According to DFT (PBEsol), hexagonal AlFeLiH<sub>6</sub> in P6<sub>3</sub> has a K<sub>0</sub> of 46 GPa.
At the r²SCAN+U level, trigonal CrMnNaF<sub>6</sub> in P321 shows a K<sub>0</sub> of 59 GPa.
According to r2SCAN meta-GGA, cubic CdSeO<sub>4</sub> in F-43m has a K<sub>0</sub> of 54 GPa.
According to r²SCAN+U+rVV10, tetragonal Fe<sub>2</sub>Sr<sub>3</sub>O<sub>5</sub>Br<sub>2</sub> in I4/mmm has a K<sub>0</sub> of 57 GPa.
At the r2SCAN meta-GGA level, orthorhombic Sn<sub>3</sub>RhSr<sub>3</sub> in Imm2 shows a K<sub>0</sub> of 41 GPa.
According to r²SCAN+rVV10, tetragonal InCuGeSe<sub>4</sub> in I-4 has a K<sub>0</sub> of 40 GPa.
At the r2SCAN meta-GGA level, InTi<sub>2</sub>N MAX phase shows a K<sub>0</sub> of 151 GPa.
At the r²SCAN+rVV10 level, orthorhombic CrRb<sub>2</sub>F<sub>5</sub> in Pnma shows a K<sub>0</sub> of 43 GPa.
At the r2SCAN meta-GGA level, orthorhombic NiCa<sub>2</sub>Si in Amm2 shows a K<sub>0</sub> of 50 GPa.
At the r²SCAN+rVV10 level, monoclinic ZnAs<sub>2</sub> shows a K<sub>0</sub> of 63 GPa. As measured, ZnAs2 (P21/c) has a bulk modulus of 56 GPa.
According to r²SCAN+U+rVV10, orthorhombic VLiSiO<sub>4</sub> in Cmcm has a K<sub>0</sub> of 162 GPa.
According to r2SCAN meta-GGA, Y3Ag in Pnma has a K<sub>0</sub> of 47 GPa.